DFT results

the C11b MoSi2(110) / 4 atomic planes of hcp Ti(0001) / C11b MoSi2(110) junction, listed from the bottom up, matched at 3:7:3 surface cells, strained by up to 0.6%, each crystal's close-packed rows turned from the last one's by 19° then 19° by r2SCAN + Landauer transport (remark: this method missed its lab check on sharp joins of pure metals; an idealized interface; sensitive to the cell, as the crystal has few channels) => specific resistance 23.5 fΩ m², mean electron reflection probability 72.7 %, Landauer conductance per area 0.03094 ×10¹⁵ S/m²